Calculated properties

We ran r²SCAN on BaPtCuAl (R3m, no. 160) and found that its size of the Cu NMR quadrupolar coupling CQ is 35.1 MHz, its maximum copper nuclear quadrupole resonance (NQR) frequency is 17.5 MHz, its aluminum electric field gradient (Vzz) is 4.48 ×10²¹ V/m², its EFG asymmetry (Al) is 0.00, its size of the Al NMR quadrupolar coupling CQ is 15.9 MHz and its maximum aluminum nuclear quadrupole resonance (NQR) frequency is 4.77 MHz. We ran r²SCAN on Sc4GaGeO (Cmcm) and found that its size of the Ge NMR quadrupolar coupling CQ is 18.6 MHz, its maximum germanium nuclear quadrupole resonance (NQR) frequency is 3.09 MHz, its oxygen electric field gradient (Vzz) is 3.80 ×10²¹ V/m², its EFG asymmetry (O) is 0.01, its size of the O NMR quadrupolar coupling CQ is 2.35 MHz and its maximum oxygen nuclear quadrupole resonance (NQR) frequency is 0.706 MHz. When Hf3Ni2Au3 (P-62m) is calculated with r²SCAN, the size of the Ni NMR quadrupolar coupling CQ is 19.5 MHz and the maximum nickel nuclear quadrupole resonance (NQR) frequency is 9.76 MHz. When NaPaBrCl4 (C2/m, no. 12) is calculated with r²SCAN+rVV10, the size of the Br NMR quadrupolar coupling CQ is 94.4 MHz and the maximum bromine nuclear quadrupole resonance (NQR) frequency is 48.5 MHz.